First-principles data

Task: estimate the r²SCAN result for CoTa$_2$Si$_2$ (space group C2/m).
Answer: average volume per atom 13.9 Å³/atom

Q: What does r²SCAN give for the (131) surface of CaPdGe2 (space group Cmcm)?
A: The E$_{vac}$ − E$_F$ is 4.00 eV.

Task: estimate the r²SCAN result for Tb$_2$OSeF$_2$ (space group P6$_3$/m).
Answer: E$_{form}$ -3.76 eV per atom

Experimentally, Y2O3 (Ia-3) has a static permittivity of 15 (gate dielectric).
Q: What does PBE0 give for monoclinic Y$_2$O$_3$ (space group C2/m)?
A: The static dielectric constant is 20.1.

Q: What does r²SCAN give for AgNi$_2$La$_2$ (010) (space group Cmmm) (spin-paired calculation)?
A: The E$_{vac}$ − E$_F$ is 3.49 eV.

Task: estimate the r²SCAN result for In$_3$Ni$_9$H$_2$ (space group P$\bar{3}$m1).
Answer: E$_{form}$ -0.11 eV per atom

Task: estimate the r²SCAN result for ZnCu$_2$SiSe$_2$S$_2$ (100) (space group P1).
Answer: γ$_{surf}$ 0.49 J/m2

Q: What does r²SCAN give for Al$_3$Fe$_2$Si (space group Fd$\bar{3}$m)?
A: The shear elastic modulus is 94 GPa and the elastic modulus (E) is 229 GPa.